Within HSE, Ca(N3)2 (Fddd) is found to have a calculated energy gap of 4.76 eV.

Li2ZrN2 (P-3m1) was studied in r2SCAN+rVV10, where its calculated energy gap equals 2.11 eV.